Calculated properties

NdAg3Te3 in R-3 by HSE06 with independent particles, at long wavelengths → zero-frequency IPA birefringence from the HSE06 band structure 0.084, long-wavelength refractive index (HSE06-IPA) 3.02
Li2Ti3O6 in Fddd, wavelength: 633, thickness: 10 by DFT-PBEsol → red–green coordinate a* 21, yellowness (b*) -11, C* 24, solar absorptance of a flat surface 59 %, visible light transmittance of a film 10 nm thick 91 %, width of the energy window where the principal components of Re ε differ in sign 0.28 eV
TiSi2O6 in P42/mnm by TASK → TASK-calculated energy separation between the lowest direct gap and the fundamental gap 0.00 eV
NaTl3Te2 in C2/m by r2SCAN's bands fitted to HSE06's (with spin-orbit coupling) → HSE06+SOC band gap of the bands used 0.68 eV
AgCu2SbTe4 in I-42m by DFT-HSE06 → calculated band gap 0.31 eV
η-Ti3NiAl2N by phonons alone in PBEsol, at 300 K → electronic mean free path ℓ at T = 300 K 5.1 nm
Ba3CdO4 in R-3c by DFT-r2SCAN → formation energy -2.33 eV/atom
TaVCo4 in F-43m by Meep, on r2SCAN → polarization extinction ratio (PER) of the wire grid at 365 nm 35.9 dB, TM transmittance of the wire-grid polarizer at 365 nm 67 %
MgMnTe2 in P-4m2 by Boltzmann equation in the hybrid HSE06 (remark: without scattering by spins) → highest-to-lowest directional ratio of lattice thermal conductivity κl at 300 K obtained by solving the BTE with HSE06 1.08, smallest eigenvalue of κ_lat (HSE06, phonon BTE, T = 300 K) 11.80 W/m·K, directionally averaged HSE06 κL at 300 K 12.13 W/m·K
MgFeTi(PO4)3 in R3c by r2SCAN+U → modulus of elasticity in shear 65 GPa, Young's modulus 168 GPa
Ba3Al3N5 in P-1, (10-1) surface by DFT-r2SCAN → surface energy per unit area 0.54 J m-2
Sc2Mg3Ni2 in Cmmm by DFT-r2SCAN → formation energy -0.27 eV/atom